Q: What does r2SCAN on HSE06 geometries give for the hafnium–tin complex (Hf_Si–Sn_Si) in α-quartz SiO2 (charge -1, spin 1/2, about C1 symmetry, nucleus: Hf with 4 O at 1.87 to 1.94 Å, part of the defect, 3.49 Å from the atom with the most spin) (remark: a lower, rearranged state exists; the isotropic part lacks core polarization)?
A: The isotropic component of the ¹⁷⁷Hf hyperfine tensor is 7.64 MHz and the axial part (A∥ − A_iso)/2 of the ¹⁷⁷Hf hyperfine tensor is 0.22 MHz.

Q: What does PBEsol give for Zn/Hf co-substituted wurtzite AlN with cation-site fractions of 8.33% Zn and 8.33% Hf ((0001) epitaxial film, biaxial strain of +3%, alloy modelled by one Al40Zn4Hf4N48 SQS, spatially uniform P reversal passing through hexagonal BN-like layers) (remark: the same calculation in r2SCAN+rVV10 missed its lab check; real films switch at far lower fields)?
A: The intrinsic coercive field from the maximum slope of the switching path, forward is 15.6 MV/cm and the theoretical intrinsic coercivity from the steepest slope of the polarization-reversal path, backward is 15.9 MV/cm.

Task: estimate the HSE06 result for the nitrogen–nitrogen complex (N_O–N_O) in theta-Al2O3 (charge +1, spin 1/2, on the O site with 3 Al at a mean 1.79 Å and the O site with 3 Al at a mean 1.79 Å, about C2h symmetry, nucleus: Al with 5 O at 1.85 to 2.00 Å and 1 N at 2.04 Å, 2.04 Å from the atom with the most spin, mean of 2 alike) (remark: this charge is never the stable one; the isotropic part lacks core polarization).
Answer: ²⁷Al principal hyperfine constant A_ii (smallest in magnitude) -10.6 MHz, intermediate-magnitude principal component of A(²⁷Al) -12.0 MHz and aluminum-27 A-tensor principal value with the largest magnitude -12.2 MHz

Task: estimate the LAK on r2SCAN geometries result for an O atom (bonded to 4 In; 3.46 Å from the defect) at an O vacancy holding one H (charge +1; as H on metal; the missing O was bonded to 3 In and 1 Ga; nearest metals Ga at 2.0 Å, In at 2.1 Å, In at 2.2 Å, In at 2.4 Å and In at 3.6 Å) in amorphous In-Ga-O with In:Ga = 3:1 (remark: such values missed their lab check; a learned potential made the glass).
Answer: C_Q(¹⁷O) -1.67 MHz

Q: What does HSE06 on r2SCAN geometries give for O substituting for As at the Al core of a 30° Shockley partial in Al1 As1 in F-43m (Burgers vector 1/6⟨112⟩, line along ⟨110⟩, glide plane (111), core structure: glide set, with its core atoms paired along the line, one defect per 16.1 Å of line) (remark: the same calculation in r2SCAN missed its lab check in Si; includes the potential of a charged line, which depends on the cell)?
A: The defect–dislocation interaction energy at defect charge q = +1, with attraction counted as positive is 1.11 eV and the defect–dislocation interaction energy at defect charge q = -1, with attraction counted as positive is 1.03 eV.

Task: estimate the ωB97X-D3(BJ) result for gaseous Cr(CO)4(OH2)⁻ (doublet, anion of: aquatetracarbonylchromium).
Answer: energy of zero-point vibrations 1.558 eV

Task: estimate the r2SCAN+rVV10 result for the reaction OH* + H2S → SH* + H2O (surface group's replacement) on OH-terminated β-Ga2O3(010) with 5.8 terminal OH/nm² plus 5.8 bridging OH/nm² (periodic surface cell, 1.37 nm²).
Answer: zero-point vibrational contribution to the activation energy out of the adsorbed precursor state -0.07 eV, zero-point correction to E_TS, with the separated reactants as the zero of energy 0.01 eV, zero-point vibrational energy (ZPVE) correction to the adsorption energy of the reactant before it reacts 0.08 eV and ΔZPE of reaction (separated reactants → separated products) 0.05 eV

Task: estimate the PBE0-D3(BJ)/SMD//B3LYP-D4 result for the aqueous cleavage of the Si-Si bond of SiHF-Si on an edge of a ten-atom cage cut from silicon and capped with H, as on a (100) face (a cluster model of silicon) by HF with H3O⁺ (3 further explicit waters, etchant at 1 mol/L, its parts already together, associative path) (remark: this method missed its lab check; the change with temperature is unreliable; B3LYP-D4 and ωB97M-V disagree, so the saddle may be misplaced).
Answer: decadic logarithm of the Eyring–Polanyi rate per bond in s⁻¹ at 80 °C with the pre-formed etchant complex at 1 mol dm⁻³ -4.7

Q: What does RPBE//rev-vdW-DF2 give for SiHCl2 on the Si-terminated (10-12) surface of TaSi2 precovered with 6.5 I/nm² (cell cross-section 1.53 nm^2) (remark: the same calculation in rev-vdW-DF2 missed its lab check on clean surfaces; the surface itself rearranges; the layer rearranges into a higher form than its reference, and a lower one may exist; an adsorbed state may be short-lived; the search may have missed a lower arrangement of the layer)?
A: The ΔE_f (vs. HCl(g), SiH4(g), H2(g)) is 0.20 eV and the adsorption energy relative to that on the clean surface (positive = destabilized) is 1.72 eV.

Q: What does G0W0@ωB97X-D3(BJ)//ωB97X-D3(BJ) give for gaseous SnCl4(NH3) (name: amminetetrachlorotin)?
A: The E_B of occupied level 1 (numbered from the HOMO, degenerate levels grouped) is 11.3 eV.

Task: estimate the DD-PBE0 on HSE06 geometries result for the sulfur–sulfur complex (S_N–S_N) in w-AlN (charge -1, spin 1/2, about Cs symmetry, nucleus: Al with 4 N at 1.88 to 1.91 Å, 3.27 Å from the atom with the most spin).
Answer: ²⁷Al C_Q -2.78 MHz and net spin within the atom's Voronoi cell 0.010 electrons

Task: estimate the r2SCAN+rVV10//rev-vdW-DF2 result for *CHCCCHCCHO → *CHCCCHCCO + *H over Ir(100) (remark: the same calculation in rev-vdW-DF2 missed its lab check).
Answer: activation barrier relative to the adsorbed reactant 0.83 eV

Q: What does HSE06 give for O-deficient site (V_O) with added F close to the a-La2O3/a-SiO2 interface (in the amorphous La2O3, 2.4 Å away from interface 1) (remark: one site in one model)?
A: The integrated spin density in charge state +1 is 0.00 μ_B, the shortest bond length of the F atom, to La, charge state +1 is 2.459 Å and the intrinsic atomic orbital charge, F atom, q = +1 is -0.58 e.

Task: estimate the RPBE//rev-vdW-DF2 result for the reaction SiH2I2* → SiHI2* + H* on Co/Si-terminated CoSi(100) precovered with 3.4 CO per nm² (1.17 nm² cell) (remark: an adsorbed state may be short-lived).
Answer: activation barrier relative to the adsorbed reactant 0.23 eV

Q: What does r²SCAN give for the oxygen–vacancy complex (O_i–Vac_Zr) in Al3 Zr4 in P6/mmm (V_Zr at Wyckoff 2d) (remark: only metastable, as the same atoms are lower as a pair)?
A: The ΔV_rel, 189-site supercell is -1.0 Å³, the distance from the point-defect atom to the closest zirconium atom is 2.12 Å, the offset of the O atom from the centre of the vacant lattice site is 1.63 Å and the Bader charge on the O point-defect atom is -1.37 e.

Q: What does r²SCAN give for HfO2:Er (Pca2₁, 6.25% cation-site substitution, 1.56% of O sites vacant for charge balance) ((001) film, 0% biaxial strain, one Hf30Er2O63 SQS, lowest-barrier unconstrained switching path found, 32 f.u.) (remark: not checked against measurements; the path passes a structure below both polar states)?
A: The energy barrier for polarization reversal is 33.3 meV per formula unit.

Task: estimate the transition-state theory on rev-vdW-DF2//r2SCAN+rVV10 result for the reaction Et* → CH2=CH2* + H* (ligand's decomposition on a metal; following C2H6 → Et* + H) on unpassivated Pt(111) surface (periodic surface cell, 1.07 nm²) (remark: its electronic state is in doubt).
Answer: log10 of the rate coefficient for crossing the barrier, in s⁻¹, at 100 °C 4.9, log10 of the rate coefficient for crossing the barrier, in s⁻¹, at 200 °C 6.5, log10 of the rate coefficient for crossing the barrier, in s⁻¹, at 300 °C 7.6 and log10 of the rate coefficient for crossing the barrier, in s⁻¹, at 400 °C 8.3

Task: estimate the HSE06 (partly with r2SCAN force constants) + T-matrix and Boltzmann transport result for a substitutional molybdenum impurity at the boron site in zinc-blende BP in F-43m (charge state q = 0, spin S = 1/2) (remark: the same calculation in r2SCAN missed its lab check; leaves out scattering by the defect's spin or reorientation; rough, as it's largely extrapolated to long waves; rough, as its electronic state depends on the k-points; the force constants are rough).
Answer: phononic thermal conductivity at 300 K with 1 × 10²¹ defects per cubic centimetre 41.8 W/(m·K)

Q: What does PBEsol + harmonic transition-state theory on rescaled r2SCAN geometries and vibrations give for migration of the iodine interstitial in Al3 Ni2 in P-3m1 (kick-out configuration with I in place of Al at the energy minimum, transport along the fastest axis [001], HI/H2 atmosphere with 1 bar of each gas, hypothetical dilute solution with no compound forming) (remark: not checked against measurements; the lowest interstitial has a host atom off its site, which may take a high barrier to reach; in the undisturbed crystal it would dissolve less, bind to vacancies much more strongly and perhaps move faster; one saddle of the network is mostly a move of host atoms, with an assumed prefactor; reaching this path from the most stable site may cost more)?
A: The log10 permeability in atoms/(m·s) at 100 °C is -51.7, the log10 permeability in atoms/(m·s) at 400 °C is -21.1 and the log10 permeability in atoms/(m·s) at 800 °C is -6.9.

Task: estimate the PBEsol result for Fe 3-atom cluster on the bare (001) face of tetragonal W2N (β-Mo2N-type) (lowest-energy configuration found, surface reaction allowed) (remark: it reacts with the surface, and a lower structure may well be missing; its magnetic state differs between methods; the surface is metastable, as it has a lower form).
Answer: shortest Fe-Fe internuclear distance in the cluster 2.62 Å, distance to the nearest surface N atom 1.80 Å, overall charge state of the cluster from Bader charge analysis -0.31 e, total Hirshfeld spin moment of the cluster 2.2 μ_B and cluster–support adhesion energy, E_adh (gas-phase cluster fixed in the adsorbed geometry as reference, positive for binding) 13.91 eV

Task: estimate the PBEsol (partly with r2SCAN force constants) + T-matrix and Boltzmann transport result for Ni on Ge's site in diamond-cubic Ge in Fd-3m (neutral, 1e20 defects/cm³, 300 K, relaxation-time approximation) (remark: the same calculation in r2SCAN missed its lab check; rough, as its electronic state depends on the k-points; the host's gap nearly or wholly closes in this functional; rough, as an atom is too loosely held to be harmonic; the force constants are rough).
Answer: frequency at which the cumulative κ_L reaches 50% of its total 2.1 THz and phonon mean-free-path threshold below which 50% of heat conduction occurs 63 nm

Task: estimate the rev-vdW-DF2 on r2SCAN+rVV10 geometries result for the reaction Si-O + H2 → Si-H + H-O of one molecule with one Si-O bond in glassy MgSiO3 (one 1.62 Å bond screened for low product energy, nearest neighbours 4 O for the attacked Si and 1 Si plus 2 Mg for the leaving O, whose remaining bonds lie 91° and 170° from this one) (remark: barely checked against measurements; a learned potential made the glass; other bonds change too; probably about 0.2 eV too low, to judge by coupled cluster on molecules; the search is unsure in glasses with a metal).
Answer: energy of the transition state with respect to the separated reactants (free molecule and glass) 2.39 eV

Q: What does r2SCAN on HSE06 geometries give for tungsten in an interstitial position in zinc-blende GaAs in F-43m (charge +3, spin 3/2, about Td symmetry, nucleus: Ga with 4 As at 2.44 to 2.47 Å, 6.23 Å from the atom with the most spin, mean of 12 alike) (remark: the isotropic part lacks core polarization; in a test radical the isotropic part was over 25% off the all-electron value)?
A: The Fermi contact term for ⁶⁹Ga is 1.77 MHz and the ⁶⁹Ga anisotropic hyperfine parameter b (A∥ = a + 2b) is 0.16 MHz.

Task: estimate the r²SCAN result for an O atom (bonded to 2 In, 1 Ga and 1 Zn at 1.90 to 2.26 Å) in amorphous In-Ga-Zn-O (In:Ga:Zn = 3:2:1) (sample 8, generated by quenching, no defect introduced) (remark: such values missed their lab check; a learned potential made the glass).
Answer: C_Q(¹⁷O) 1.70 MHz and electric-field-gradient (EFG) asymmetry η 0.71

Task: estimate the ωB97X-D3(BJ) result for the gas-phase oxidative addition Rh(MeCp) + SiHCl3 → RhH(SiCl3)(MeCp).
Answer: net charge on the Rh atom in reactant 1 by Hirshfeld partitioning 0.23 e, reacting Si-H bond distance in reactant 2 1.47 Å, MBO(Si–H) for the reacting bond in the second reactant 0.94 and Hirshfeld (stockholder) charge of silicon in the second reactant 0.35 e

Q: What does LAK on r2SCAN geometries give for an O atom (bonded to 3 Ga; to 1 In and 3 Ga without the defect; 2.49 Å from the defect) at an O vacancy (charge +2; the missing O was bonded to 1 In and 2 Ga; nearest metals Ga at 2.0 Å, Ga at 2.3 Å, In at 2.5 Å, Ga at 2.9 Å and Ga at 3.1 Å) in amorphous In-Ga-O with In:Ga = 1:2 (remark: such values missed their lab check; a learned potential made the glass)?
A: The C_Q(¹⁷O) is 4.65 MHz.

Q: What does PW6B95-D3(BJ)//ωB97X-D3(BJ) give for the reactant complex of the gas-phase oxidative addition Rh(acac)(CO) + HBr → RhH(acac)Br(CO) (singlet; acac: acetylacetonate) (remark: not checked against measurements)?
A: The enthalpy relative to the separated reactants at 298 K is -79.4 kJ/mol.

Q: What does LAK on r2SCAN geometries give for an O atom (bonded to 2 In and 1 Ga; 3.57 Å from the defect) at an O vacancy (charge +2; the missing O was bonded to 4 In; nearest metals In at 2.2 Å, In at 2.4 Å, In at 2.6 Å, In at 2.7 Å and In at 3.5 Å) in amorphous In-Ga-O with In:Ga = 2:1 (remark: such values missed their lab check; a learned potential made the glass)?
A: The C_Q(¹⁷O) is 5.07 MHz.

Q: What does r2SCAN+rVV10 give for one V atom on free-standing monolayer 1H-WS2 with a vacancy of one W and three of its S neighbours (cut from the upper face) (remark: not checked against measurements; the atom falls into the opening, which then holds it; a hop in from further out wasn't calculated; leaving the opening costs more)?
A: The penetration barrier from above, relative to the landing site is 0.00 eV and the energy barrier for penetration through the sheet from below, measured from the landing site is 0.00 eV.

Task: estimate the RPBE on rescaled r2SCAN geometries result for a suspended (0001)-oriented film, 3.11 nm in thickness, of Al3 Pt2 in P-3m1 (30-atomic-layer slab, both surfaces Al-terminated, unrelaxed spacing of 0.97 Å to the subsurface Pt layer, T = 300 K, transport along [1-100]) (remark: not checked against measurements).
Answer: ballistic Landauer conductance per unit width at μ − E_F = -0.2 eV 20.2 G₀/nm, ballistic Landauer conductance per unit width at μ − E_F = -0.1 eV 19.9 G₀/nm, ballistic Landauer conductance per unit width at μ − E_F = +0.1 eV 17.3 G₀/nm and ballistic Landauer conductance per unit width at μ − E_F = +0.2 eV 16.0 G₀/nm

Task: estimate the r2SCAN on r2SCAN+rVV10 geometries result for 2H-phase MoS2 (P63/mmc) with 3.12% Ta-for-Mo substitution (dopant concentration 5.8×10²⁰ cm⁻³) (layered bulk, neutral dopants in a periodic supercell, undoped r2SCAN+rVV10 lattice parameters, without SOC) (remark: the same calculation in HSE06 missed its lab check).
Answer: optical effective mass of holes m*_opt 0.863 m_0 and Drude plasma frequency 0.960 eV

Task: estimate the r2SCAN ΔSCF on r2SCAN+rVV10 geometries result for an N atom (in H3N2; bonded to 2 H and N, and to Ti of the surface) of the adsorbed product of the step N2H4 → NHNH2* + H* (N2H4 dissociates at a bond to H) on bare TiN(100) (coverage 0.86 per nm²) (remark: not checked against measurements; the program warned about the relaxation's electronic state; the product may have lower forms).
Answer: E_B(N 1s) + Φ(adsorbate-free surface) − E_B(N 1s, N bonded to 2 H and N in N2H4 gas) -2.44 eV, N 1s core-level shift in the initial-state approximation (referenced to N bonded to 2 H and N in gas-phase N2H4, with the pre-adsorption work function added) 0.70 eV and core-hole relaxation part of the work-function-corrected ΔE_B(N 1s) w.r.t. N attached to 2 H and N in gas-phase N2H4 (adsorbate-free surface's φ added) -3.14 eV